Simulation summary

Q: What does scalar-relativistic r2SCAN give for a two-atom system of uncharged O and Na in free space (zero of energy at infinitely separated atoms, lowest electronic state obtained) (remark: not checked against measurements)?
A: The energy relative to the separated atoms at R = 0.3 Å is 945.5 eV, the energy relative to the separated atoms at R = 0.35 Å is 656.2 eV, the energy relative to the separated atoms at R = 0.4 Å is 462.5 eV, the energy relative to the separated atoms at R = 0.45 Å is 330.5 eV, the energy relative to the separated atoms at R = 0.5 Å is 239.4 eV and the energy relative to the separated atoms at R = 0.6 Å is 131.1 eV.

Q: What does r²SCAN give for the H_i–V_N pair in wurtzite GaN (most stable geometry for each charge state) (remark: not checked against measurements)?
A: The defect relaxation volume for q = 0 is 1.8 Å³, the strain derivative of the formation energy in charge state 0 under tensile biaxial strain in the (001) plane is -59 meV/%, the dE_f/dε for uniaxial stress ∥ [100] (ε > 0 in tension, q = 0, min. over orientations) is -39 meV/% and the highest slope of formation energy vs. tensile strain among defect orientations, uniaxial stress along [100], charge 0 is 19 meV/%.

Q: What does LAK ΔSCF on r2SCAN geometries give for a metal with a share of the trapped electrons at interstitial H (charge -1; with two electrons trapped on metals) in amorphous InZnO_x (In/Zn = 1/1) (remark: not checked against measurements; a learned potential made the glass; without the cell's charged background, about 0.2 eV higher per unit of positive charge; most sites may ionize in a larger cell; some sites aren't minima in HSE06; most sites include a lasting rearrangement of the glass; most sites are probably less stable than at charge +1)?
A: The In 3d core-level shift (CLS) averaged over 21 In sites and referenced to the mean In binding energy in the defect-free film is -0.34 eV, the minimum In 3d core-level shift (CLS) across 21 In sites, referenced to the mean In binding energy in the defect-free film is -0.90 eV, the In 3d binding energy minus its mean over In atoms in the defect-free film, highest of 21 sites where the atom in question is In is -0.04 eV, the average In 3d binding energy shift of the 6 In atoms coordinated by 3 O, with respect to the In average in the defect-free film is -0.26 eV, the average In 3d binding energy shift of the 10 In atoms coordinated by 4 O, with respect to the In average in the defect-free film is -0.39 eV and the average In 3d binding energy shift of the 5 In atoms coordinated by 5 O, with respect to the In average in the defect-free film is -0.34 eV.

Task: estimate the r²SCAN result for an In atom (neighbours O at 2.07, 2.09, 2.13, 2.21 and 2.39 Å; nearest metal In at 3.27 Å; 2.24 Å from the defect) at an O vacancy (charge +1; the missing O was bonded to 4 In; nearest metals In at 1.7 Å, In at 2.2 Å, In at 2.3 Å, In at 2.4 Å and Zn at 3.7 Å) in amorphous phase of In-Ga-Zn-O with 5:1:6 cation stoichiometry (remark: a learned potential made the glass; it may ionize in a larger cell; this form is never the stable one in HSE06).
Answer: site-projected s spin magnetisation (PAW sphere) 0.013 electrons, p-orbital spin population in the atom's PAW sphere 0.003 electrons and d component of the site-projected spin magnetisation (PAW sphere) 0.001 electrons

Q: What does HSE06 on r2SCAN geometries give for an In atom (neighbours O at 2.05, 2.11, 2.17, 2.21 and 2.25 Å; nearest metal Zn at 3.09 Å; 4.68 Å from the defect) at an O vacancy (charge +1; the missing O was bonded to 2 In, 1 Ga and 1 Zn; nearest metals In at 1.7 Å, In at 1.9 Å, Ga at 2.2 Å, Zn at 3.0 Å and Ga at 3.4 Å) in amorphous In-Ga-Zn oxide (In:Ga:Zn = 3:1:2) (remark: not checked against measurements; a learned potential made the glass; it may ionize in a larger cell; this method's Ga and In couplings were 30 to 70% too small in two measured radicals; the isotropic part lacks core polarization; this form is never the stable one in HSE06)?
A: The isotropic hyperfine parameter a for In-115 is 55.3 MHz, the weakest principal hyperfine coupling to the indium-115 nucleus is 54.2 MHz, the principal ¹¹⁵In hyperfine coupling constant of intermediate magnitude is 54.5 MHz and the ¹¹⁵In A-tensor principal value (largest by absolute value) is 57.0 MHz.

Task: estimate the GGA-PBEsol result for a single Cu adatom on 1 ML pseudomorphic Ag/Pt(111) (remark: not checked against measurements; the added element's arrangement is assumed).
Answer: adatom migration barrier for hopping in the most favorable direction 0.087 eV

Task: estimate the rev-vdW-DF2 result for CH3O overlayer on Ru(10-15) (periodic surface cell of 1.35 square nanometres).
Answer: work function at a coverage of 10.3 per nm² 3.27 eV, mean Bader charge per adsorbate at 10.3 per nm² -0.50 e, work function at a coverage of 11.1 per nm² 3.41 eV and mean Bader charge per adsorbate at 11.1 per nm² -0.48 e

Q: What does DD-RSH-CAM give for the Pb_Al defect in alpha-Al2O3 (remark: spin-orbit coupling matters here, and is left out; a charge may not be stable; the host's gap may be too wide; this method missed its lab check)?
A: The (+1/0) CTL above the VBM is 5.53 eV, the (+1/0) CTL below the CBM is 4.45 eV, the (0/-1) CTL above the VBM is 5.62 eV and the (0/-1) CTL below the CBM is 4.36 eV.

Q: What does PBE0-D3(BJ)//ωB97X-D3(BJ) give for gaseous BCl(AsH3) (name: (arsine)chloroboron) (remark: not checked against measurements)?
A: The anion VDE (rearranged anion structure) is 1.01 eV.

Task: estimate the r²SCAN result for the 13 O atoms (those within 4 Å of the defect) at an O vacancy (charge +2; the missing O was bonded to 1 Ga and 2 Zn; nearest metals Zn at 2.4 Å, Zn at 2.6 Å, Ga at 2.8 Å, Ga at 3.4 Å and Ga at 3.4 Å) in amorphous In-Ga-Zn oxide (In:Ga:Zn = 1:3:2) (remark: not checked against measurements; a learned potential made the glass; without the cell's charged background, about 0.2 eV higher per unit of positive charge).
Answer: initial-state contribution to the mean oxygen 1s binding-energy shift from the same atoms in the absence of the defect 0.00 eV

Q: What does RPBE//rev-vdW-DF2 give for WI2 (Cmce, no. 64) (remark: not checked against measurements)?
A: The ΔH_f (from solid W and I₂ gas) is -0.19 eV per atom.

Task: estimate the r²SCAN result for an O atom (bonded to 4 In; 3.60 Å from the defect) at interstitial H (charge +1; as a hydroxyl; nearest metals Zn at 2.4 Å, In at 2.6 Å, Ga at 2.6 Å, In at 2.8 Å and In at 2.9 Å) in a-InGaZnO4 obtained at a quenching rate of 270 K ps⁻¹ (remark: such values missed their lab check; a learned potential made the glass).
Answer: ¹⁷O quadrupolar coupling constant C_Q -3.75 MHz and asymmetry parameter η of the electric field gradient tensor 0.86